Calculations on a lone Mg adatom on an octahedrally coordinated (1T) PtSe₂ monolayer with r²SCAN+rVV10 yield a distance to the nearest Se atom (at the easiest hop's saddle) of 2.66 Å, a height above the clean surface's outermost atom (at the easiest hop's saddle) of 1.93 Å, a Bader charge (at the easiest hop's saddle) of 0.95 e and a magnitude of its Hirshfeld spin moment (at the easiest hop's saddle) of 0.35 μB.

With r²SCAN+rVV10, we obtain for an isolated Bi atom on a single WSe₂ layer a distance to the nearest Se atom (at its lowest site) of 3.66 Å, a height above the clean surface's outermost atom (at its lowest site) of 3.13 Å, a Bader charge (at its lowest site) of 0.08 e and a magnitude of its Hirshfeld spin moment (at its lowest site) of 2.65 μB.